DFT results

cyclo[C(CHCH3)CHCHCHCH](ads) on Ir(111) by rev-vdW-DF2 (remark: this method missed its lab check on binding energies) → adsorption Gibbs free energy ΔG_ads(T, p) at T = 200 °C and p = 10 Pa, harmonic approximation -2.15 eV, adsorption Gibbs free energy ΔG_ads(T, p) at T = 300 °C and p = 10 Pa, harmonic approximation -1.84 eV, adsorption Gibbs free energy ΔG_ads(T, p) at T = 400 °C and p = 10 Pa, harmonic approximation -1.52 eV
N_S in free-standing monolayer Janus 2H-MoSSe by dielectric-dependent range-separated hybrid r²SCAN (remark: such values missed their lab check) → (+1/0) charge transition level above the VBM 0.35 eV, (+1/0) charge transition level below the CBM 2.25 eV, ε(+1/0) vs. vacuum -5.99 eV, (0/-1) charge transition level above the VBM 1.36 eV, (0/-1) charge transition level below the CBM 1.23 eV, ε(0/-1) vs. vacuum -4.97 eV
ZnInGaO4 in R3m, Fe on Ga's site, with the pure elements as reservoirs by rev-vdW-DF2 with HSE06 band edges (remark: not checked against measurements) → ΔH_f (E_F = E_VBM + E_g/2) 1.42 eV, most stable charge state with the Fermi level at midgap 1 e
electron-impact ion-pair formation from gas-phase PO2Cl giving POCl⁺ and O⁻ by r²SCAN-D4//ωB97X-D3(BJ) (remark: not checked against measurements) → thermochemical threshold E_th(0 K) 14.31 eV
GaN in the flat-layer P6_3/mmc-type hexagonal structure (planarity imposed), 8.33% of cation sites occupied by Sc, relaxed lattice parameters and positions (zero stress), one Ga44Sc4N48 SQS, no configurational averaging by r²SCAN+rVV10 → a lattice parameter 3.339 Å, cell parameter c 4.655 Å
amorphous Ga-Zn oxide (Ga:Zn = 1:1), Ga atom (neighbours O at 1.82, 1.83, 1.86 and 1.90 Å; nearest metal Ga at 3.10 Å; 4.42 Å from the defect) at an O vacancy holding one H (charge 0; as H on metal; the missing O was bonded to 2 Ga and 1 Zn; nearest metals Ga at 1.6 Å, Ga at 1.9 Å, Zn at 2.5 Å, Zn at 3.0 Å and Zn at 3.3 Å) by LAK on r²SCAN geometries (remark: a learned potential made the glass; this form is never the stable one in HSE06) → local s spin magnetization inside the PAW sphere 0.001 electrons, p-orbital spin population in the atom's PAW sphere 0.001 electrons, spin-up minus spin-down d occupation in the atom's PAW sphere 0.001 electrons
SrTiO3 perovskite, (110) film clamped to the lattice of SrVO3, space group Imm2, pseudocubic axes a ≤ b, single domain at 0 K and fixed strain by r²SCAN+rVV10 with PBEsol's Born charges and ε∞ (remark: this method missed its lab check; functionals disagree on whether it's polar; seems to include a switch that may be irreversible; the cell is polar, so this may be a frozen ferroelectric's response; omits the quantum motion that keeps real SrTiO3 non-polar) → cross-plane relative permittivity ε_r from the D–E chord between ±1 MV/cm 248, change in out-of-plane polarization from 0 to 1 MV/cm, for the stiffer sign of the field 16.72 μC/cm2, stored energy density U (E = 1 MV/cm, out of plane, stiffer polarity) 5.67 J/cm³
reaction Ru(C6H6)(chd)* → Ru(cyclo[CH2CHCHCHCHCH])(C6H6)* + H* on Ru(10-15), chd: 1,3-cyclohexadiene by harmonic transition-state theory on RPBE//rev-vdW-DF2 (remark: DFT didn't follow the whole path) → 200 °C forward rate constant, log10(k/s⁻¹) 6.7, 300 °C forward rate constant, log10(k/s⁻¹) 7.7, 400 °C forward rate constant, log10(k/s⁻¹) 8.4, log10 of the backward rate constant in site⁻¹ s⁻¹ at 300 °C and unit coverages -10.6, log10 of the fraction of gas-phase collisions with the surface that lead to reaction at 300 °C -1.1
CH2 adsorbed on Si(100)-(2×1), with one OH and one H on each dimer, and every OH on the same side of the row, coverage 0.85 per nm², intact by r²SCAN+rVV10 (remark: at best metastable, as a reacted form is lower in r2SCAN+rVV10; a bond of the surface opens) → shortest adsorbate–surface C–Si distance 1.93 Å, largest Δd(C-H) on adsorption 0.017 Å
the gas-phase protolysis Al(CH3)2Cl + HN(CH3)2 → Al(N(CH3)2)(CH3)2 + HCl by collision-limit rate theory on ωB97M-V//ωB97X-D3(BJ) (remark: this method missed its lab check on rates; no saddle was found, and the real rate may be far lower; the pair may be trapped as a complex) → log10 per-collision reaction probability (upper bound, 100 °C, high-pressure limit) -12.1, log10 per-collision reaction probability (upper bound, 200 °C, high-pressure limit) -9.9, log10 per-collision reaction probability (upper bound, 300 °C, high-pressure limit) -8.4, log10 per-collision reaction probability (upper bound, 400 °C, high-pressure limit) -7.4
pristine tungsten (110) substrate, C atom (in C2H5O; bonded to 3 H and C) of reacted Si(OEt)4 (split into C6H15O3Si (on W) and C2H5O (on W)), at a coverage of 0.88/nm² by RPBE ΔSCF on r²SCAN+rVV10 geometries (remark: its lab check passed, but had no case like this; other products may be lower) → C 1s binding energy (referenced to the Fermi level, calibrated to one measured line) 285.01 eV
the gas-phase reaction IrBr3 + NH3 → IrBr2(NH2) + HBr by transition-state theory on r²SCAN-D4//PBE0-D3(BJ) (remark: not checked against measurements; the saddle lies below the separated products; a ground state's spin is unsure; the products need a change of spin; the barrier from the reactants' complex may be much higher) → log10(k_obs/s⁻¹) under pseudo-first-order conditions, 100 Pa co-reactant, 200 °C -0.3, log10(k_obs/s⁻¹) under pseudo-first-order conditions, 100 Pa co-reactant, 300 °C 0.3, log10(k_obs/s⁻¹) under pseudo-first-order conditions, 100 Pa co-reactant, 400 °C 0.7
gas-phase dissociative ionization e⁻ + AlH2(NMe3) → AlH2 + NMe3⁺ + 2 e⁻ by B2GP-PLYP-D3(BJ)//ωB97X-D3(BJ) (remark: not checked against measurements) → thermochemical threshold E_th(0 K) 8.89 eV
amorphous Al2O3 with 7.2 F per nm², reaction Al* + 3 F* → Al vacancy + AlF3(g) at a top Al atom (originally bonded to 2 O and 2 F), 1.11 nm² cell by r²SCAN+rVV10 (remark: not checked against measurements; one patch of a glass that a learned potential made; the surface is metastable, as it has a lower form) → desorption energy of the volatile etch product 3.32 eV
α-quartz silicon(IV) oxide, Hf-O pair (Hf_Si–O_i), charge state 0 by DFT-r2SCAN → Bader charge of one Si atom 2.9 Å from the defect center 3.22 e, Bader charge of one O atom 3.0 Å from the defect center -1.61 e, Bader charge of one O atom 3.4 Å from the defect center -1.61 e, Bader charge of one O atom 3.7 Å from the defect center -1.61 e, Bader charge of one Si atom 3.9 Å from the defect center 3.23 e, Bader charge of one Si atom 4.0 Å from the defect center 3.22 e
gaseous SiH2(OH)⁺, singlet, cation of: dihydrido(hydroxo)silicon by ωB97X-D3(BJ) → Hirshfeld atomic charge of Si 0.89 e, Hirshfeld atomic charge of each terminal H bound to the Si centre 0.04 e, q_Hirshfeld(OH) 0.05 e